DFT results

H<sub>3</sub>O⁺-mediated Ga–P bond hydrolysis in Ga(OH)<sub>2</sub>(H<sub>2</sub>O)–PH<sub>2</sub> (GaP cluster model) in aqueous solution, 4 extra explicit H2O, [etchant] = 1 M, hydrolysis pathway by PBE0-D3(BJ)/SMD//B3LYP-D4 (remark: this method missed its lab check; includes the metal's uptake of water; the metal may hold too few waters) → Gibbs energy of the reactant complex relative to the separated reactants (25 °C) -29.1 kJ/mol, Gibbs energy of the first transition state relative to the separated reactants (H transfer, 25 °C) 27.9 kJ/mol, Gibbs energy of the intermediate relative to the separated reactants (with the bond whole and no new group other than water on the metal, 25 °C) -5.0 kJ/mol, Gibbs energy of the product complex relative to the separated reactants (25 °C) -20.3 kJ/mol
amorphous MoO3 with 4.1 OH per nm² (a model of molybdenum's native oxide), reaction O-H* + Hf(OtBu)4 → O-Hf(OtBu)3* + tBuOH (Hf(OtBu)4 = tetrakis(tert-butoxo)hafnium), 1.46 nm² cell by HSE06-D3(BJ)//r2SCAN+rVV10 (remark: not checked against measurements; a structure isn't fully relaxed; one patch of a glass that a learned potential made) → reaction energy (from the separated reactants to the separated products) -1.26 eV
wurtzite Al0.75Sc0.25N with Mg on 4.17% of the cation sites and Si on 4.17% of the cation sites, stress-free, one quasi-random Al32Sc12Si2Mg2N48 cell by hybrid DFT (HSE06) (remark: the same calculation in r2SCAN+rVV10 missed its lab check) → electromechanical coupling kt² 16.6 %
Br_S in free-standing monolayer 1T-PtS<sub>2</sub> by r2SCAN+rVV10 (remark: such values missed their lab check) → transition level above valence band (+1/0) 1.04 eV, transition level below conduction band (+1/0) 1.02 eV, transition level relative to the vacuum level (+1/0) -5.64 eV, transition level above valence band (0/-1) 2.05 eV, transition level below conduction band (0/-1) 0.01 eV, transition level relative to the vacuum level (0/-1) -4.63 eV
amorphous In-Zn oxide (In:Zn = 1:3), O atom (bonded to 4 Zn; 2.96 Å from the defect) at interstitial H (charge -1; as H on metal; nearest metals Zn at 1.7 Å, Zn at 1.8 Å, Zn at 2.5 Å, Zn at 2.6 Å and Zn at 3.0 Å) by DFT (r2SCAN) (remark: not checked against measurements; a learned potential made the glass; usually not the lowest form at this charge; includes a lasting rearrangement of the glass; without the cell's charged background, about 0.2 eV higher per unit of positive charge; with the core hole its sign may differ) → initial-state O 1s binding-energy shift (relative to its element's mean in the defect-free film) -0.12 eV, initial-state O 1s binding-energy shift (relative to the same atom without the defect) 0.07 eV
alpha-quartz SiO<sub>2</sub>, pair made of a substitutional F impurity at the O site and a substitutional P impurity at the Si site (FO–PSi), charge +1, spin 1/2, about C1 symmetry, nucleus: O with 1 P at 1.53 Å and 1 Si at 1.68 Å, 1.53 Å from the atom with the most spin by hybrid DFT (HSE06) (remark: this charge is never the stable one) → principal ¹⁷O hyperfine value (smallest in size) -42.1 MHz, principal ¹⁷O hyperfine value (middle in size) -43.7 MHz, principal ¹⁷O hyperfine value (largest in size) -99.9 MHz, core-polarization part of the isotropic ¹⁷O hyperfine coupling 14.2 MHz
hydroxylated m-HfO<sub>2</sub>(-111), OH_t = 2.3 nm⁻² and OH_br = 2.3 nm⁻² (t = terminal, br = bridging), reaction O-H* + O-HfCl3* → (O)2HfCl2* + HCl (later ligand exchange; following O-H* + HfCl4 → O-HfCl3* + HCl; the grafted Hf is bonded to two O and one OH of the surface), 1.31 nm² surface cell by RPBE//r2SCAN+rVV10 (remark: not checked against measurements) → reaction energy (to the separated products) 0.88 eV, reaction energy (to the adsorbed products, before desorption) 1.26 eV, desorption energy of the gaseous product -0.38 eV
Pd(001)/P4mm-BaTiO<sub>3</sub>(001)/Pd(001) junction in short circuit, 16 cation planes thick, ending in TiO2 below and BaO above, fcc Pd strained to fit the film, abrupt single-domain model, polarized toward the top interface by r2SCAN+rVV10 (remark: not checked against measurements) → out-of-plane zero-field polarization of the structure in the film's middle 35.6 μC/cm², electric displacement field in the film's middle 35.8 μC/cm², out-of-plane strain in the film's middle (relative to the bulk at the same in-plane lattice) 0.2 %, mean out-of-plane polar cation-anion offset in the bulk 0.14 Å
N_O in amorphous Ga-Zn oxide (Ga:Zn = 1:5), site: O, original bonds: Zn 1.90/1.95/1.99/2.06 Å, Fermi level: CBM, reference states: ½N<sub>2</sub> and ½O<sub>2</sub> by hybrid DFT (HSE06) (remark: a learned potential made the glass; not checked against measurements, and a related check on crystals missed; one site in one model) → formation energy (charge +1) 6.02 eV, formation energy (charge -1) 3.52 eV
one Fe atom on free-standing graphene with a four-atom vacancy (one C plus its three nearest neighbours removed) whose 6 rim atoms each carry one H by HSE06+rVV10 on r2SCAN+rVV10 geometries (remark: the same calculation in r2SCAN+rVV10 missed its lab check) → binding energy (at its deepest site, against the free atom, positive if bound) 1.37 eV, energy relative to the free atom (at the transition state for passing through) 0.19 eV, energy relative to an adatom on the pristine sheet (at its deepest site) -1.23 eV, energy relative to an adatom on the pristine sheet (at the transition state for passing through) 0.33 eV
dissociation step *Co(CH<sub>2</sub>CHCH<sub>2</sub>)(CO) → *Co(CO) + *CH<sub>2</sub>CHCH<sub>2</sub> on the (110) facet of CoAl terminated by both Al and Co by optB88-vdW//rev-vdW-DF2 (remark: this method puts whole depositions too far uphill) → reaction energy (each species adsorbed separately) 0.15 eV
dissociation of adsorbed CNH into adsorbed CN and H on Ir(111) by harmonic transition-state theory on rev-vdW-DF2 (remark: this method missed its lab check on barriers) → log10 of the forward rate constant in s⁻¹ (200 °C) 0.0, log10 of the forward rate constant in s⁻¹ (300 °C) 2.0, log10 of the forward rate constant in s⁻¹ (400 °C) 3.4, log10 of the backward rate constant in s⁻¹ (300 °C, per site at unit coverages) 5.7
the reaction H2* → 2 H* on Al-terminated θ-CuAl2(001) precovered with 9.6 Cl per nm², 1.46 nm² cell by r2SCAN+rVV10//rev-vdW-DF2 (remark: not checked against measurements; the surface itself rearranges; the layer has a lower arrangement that the search missed; may include a further rebuilding of the surface) → reaction energy (each species adsorbed separately) -0.41 eV
Mg and Ta co-doped wurtzite AlN (16.7% and 8.33% of cation sites, respectively), (0001) epitaxial film, -1% biaxial strain, alloy modeled by one Al<sub>36</sub>Mg<sub>8</sub>Ta<sub>4</sub>N<sub>48</sub> SQS by DFT (LDA) (remark: the same calculation in HSE06 missed its lab check) → calculated band gap (counting any defect levels) 1.86 eV
H<sub>2</sub>O adspecies on the Al termination of Al<sub>3</sub>Ta(110) by r2SCAN+rVV10//rev-vdW-DF2 (remark: the same calculation in rev-vdW-DF2 missed its lab check) → adsorption energy (negative if bound) -0.64 eV
pristine cobalt (0001) substrate, surface Co atom (bonded to H and 9 Co, and to S of the adsorbate; 0.1 Å above the adsorbate-free surface's top heavy atom) beside reacted BuSH (split into C4H9S (on Co) and H (on Co)), adsorbed at a surface density of 1.19 × 10¹⁴ per cm² by RPBE ΔSCF on r2SCAN+rVV10 geometries (remark: its lab check passed, but had no case like this; its calibration, in a metal, may not carry over; other products may be lower; about the mean of a spin-split line) → core-level Co 2p3/2 binding energy (from the Fermi level, calibrated to one measured line) 778.17 eV
clean (0001) surface of ruthenium, reaction HfI4 → HfI3* + I* at a full inhibitor layer of butylphosphonic acid (bound by BuPO3H2 → PC4H10O3* + ½ H2; 5.7 per nm²), less one molecule per cell,, 1.57 nm² supercell by rev-vdW-DF2//r2SCAN+rVV10 (remark: not checked against measurements; includes a rearrangement of the surface; the inhibitors move aside, over an unknown barrier; the reference layer relaxed to a lower form) → reaction energy (from the separated reactants to the adsorbed products) -3.47 eV
monoclinic ZrO<sub>2</sub>, substitutional Ru impurity at the Zr site (RuZr), net spin moment: 1 μB for charge -3, 0 μB for charge -4, metastable defect configuration for charge -3 by HISS (remark: one charge is never the lowest (negative U); a lower electronic state was found; the carrier changes its orbital on the way; one vibration describes it poorly; such barriers missed their lab check, and real ones can be far lower) → classical capture barrier from the configuration-coordinate curves (electron capture at charge -3) 0.46 eV, Marcus capture barrier (electron capture at charge -3) 0.22 eV
GaN, N on the Ga site (NGa), charge -1, spin 1/2, about Cs symmetry, nucleus: Ga with 4 N at 1.86 to 1.97 Å, 3.45 Å from the atom with the most spin by hybrid DFT (HSE06) → quadrupole coupling eQVzz/h of ⁶⁹Ga -27.3 MHz, field-gradient asymmetry η 0.11, net spin on the atom (in its Voronoi cell) 0.001 electrons, net d spin on the atom (in its PAW sphere) 0.001 electrons
gas-phase TS for protolytic formation of Rh(NH<sub>2</sub>NH)F<sub>5</sub> from RhF<sub>6</sub> and N<sub>2</sub>H<sub>4</sub> with release of HF, quartet path by ωB97X-D3(BJ) → Rh-F distance (breaking bond) 2.64 Å, Rh-F Mayer bond order (breaking bond) 0.19, H-N distance (breaking bond) 1.59 Å, H-N Mayer bond order (breaking bond) 0.12, Rh-N distance (forming bond) 2.77 Å, Rh-N Mayer bond order (forming bond) 0.26
W<sub>5</sub>Si<sub>3</sub> (space group I4/mcm, no. 140), Si vacancy defect (VSi), Wyckoff position 4a of Si by RPBE + dilute-defect thermodynamics (remark: not checked against measurements) → effective formation energy at low temperature (stoichiometric crystal) 0.63 eV
Mo on Al's site in a stack of amorphous Al2O3 between Mo(110) electrodes with 6.2 more O per nm², 1.9 Å from the outermost electrode plane at interface 1, site bonded to 5 O, 8.9×10¹³ cm⁻² by hybrid DFT (HSE06) (remark: one site in one model; includes another atom's leaving its site; includes a wider rearrangement of the stack; a hybrid's energy for a metal is a doubtful reference; not checked against measurements) → formation energy at the electrode's Fermi level (against bcc Mo and fcc Al) 2.51 eV
reaction Sb(SH)<sub>3</sub>(g) + e⁻ → Sb(SH)<sub>2</sub>(g) + SH⁺(g) + 2e⁻ by r2SCAN-D4//ωB97X-D3(BJ) (remark: not checked against measurements) → thermochemical threshold energy at 0 K 12.85 eV
SiH<sub>2</sub>OC(CH<sub>3</sub>)(CHC(CH<sub>3</sub>)(O))* → SiHOC(CH<sub>3</sub>)(CHC(CH<sub>3</sub>)(O))* + H* on Co/Si-terminated CoSi(100) by r2SCAN+rVV10//rev-vdW-DF2 (remark: the same calculation in rev-vdW-DF2 missed its lab check; the slab's lower magnetic state isn't used; the top lies below the separated reactants or products) → activation barrier from the adsorbed reactant 0.32 eV
(110) surface of RuAl with 4.0 terrace Br per nm², etch step *AlBr + *Br → AlBr2(g) (the Al is an adatom, and takes Br from the terrace), 1.00 nm² surface cell by rev-vdW-DF2//r2SCAN+rVV10 (remark: not checked against measurements; its electronic state is in doubt; other bonds change too; r2SCAN+rVV10's magnetism here may be an artefact) → reaction energy (to the adsorbed products, before desorption) 0.01 eV
TiN(111), with a full layer of NH in the places of the next N, bis(ethylcyclopentadienyl)ruthenium adsorbed, 0.93 nm² cell by optB88-vdW//r2SCAN+rVV10 (remark: not checked against measurements) → molecular adsorption energy (negative if bound) -1.19 eV
Ge–O bond cleavage by aqueous F⁻ in Ge(OH)<sub>2</sub>F-OSiH<sub>3</sub> (a cluster model of SiGe oxide), with 3 extra explicit water molecules and 1 M etchant, via an associative route by ωB97M-V/C-PCM//B3LYP-D4 (remark: this method missed its lab check) → Gibbs energy of the third intermediate relative to the separated reactants (adduct, 25 °C) 5.2 kJ/mol, Gibbs energy of the fourth transition state relative to the separated reactants (Ge-O breaks, 25 °C) 9.0 kJ/mol, Gibbs energy of the product complex relative to the separated reactants (25 °C) -21.0 kJ/mol
F-Si(100) surface (2×1, 1 F on each dimer atom), etch step (*Si)2(*SiF)SiF + HF(g) → (*Si)2SiF2 + *SiHF (HF breaking the Si-Si dimer bond; doped with P; P in place of a subsurface Si, two bonds from the site), 1.18 nm² surface cell by r2SCAN+rVV10 (remark: a state is metallic, and so sensitive to the k-mesh; for very heavy doping, and the dopant's effect is uncertain by about 0.1 eV) → zero-point correction to the reaction energy (from the separated reactants to the product) 0.04 eV
Rh (space group Fm-3m, no. 225), slip by 1/2[1-10] on (111) by DFT (r2SCAN) (remark: not checked against measurements) → unstable stacking fault energy (also relaxed sideways) 493 mJ/m², fraction of the slip at the energy's maximum (also relaxed sideways) 0.72
tetragonal (P42/nmc) phase of Hf<sub>0.5</sub>Zr<sub>0.5</sub>O<sub>2</sub> doped with Be on 3.12% of cation sites, with 1.56% of the O sites vacant for charge compensation, on a (111) polar-phase template at 0% epitaxial strain, in its own energetically favored orientation, one Zr<sub>16</sub>Hf<sub>15</sub>BeO<sub>63</sub> quasirandom configuration by r2SCAN+rVV10 (remark: the tetragonal cell is distorted, and is tetragonal only on average) → density 8.047 g/cm³, effective polar phonon frequency 170 cm-1
aqueous reaction Si(CH<sub>3</sub>)(OH)<sub>2</sub>-OSiH<sub>3</sub> + H2O (Si–O cleavage, low-k organosilicate cluster model), +3 explicit H2O, pure H2O, associative by r2SCAN-D4/SMD//B3LYP-D4 (remark: this method missed its lab check; in ωB97M-V/SMD it lies below a neighboring minimum, so is no barrier from that side) → Gibbs energy of the first transition state relative to the separated reactants (Si-O forms and 2 H transfers, 25 °C) 85.6 kJ/mol, Gibbs energy of the second transition state relative to the separated reactants (Si-O breaks and H transfer, 25 °C) 89.8 kJ/mol
a-InGaZnO<sub>4</sub> containing one V_O, Fermi energy at E<sub>C</sub>, chemical potential set by ½O<sub>2</sub> by hybrid DFT (HSE06) (remark: a learned potential made the glass; not checked against measurements; some of its traps are shallow in r2SCAN, and may ionise in a larger cell) → standard deviation over sites of the formation energy (charge 0) 0.47 eV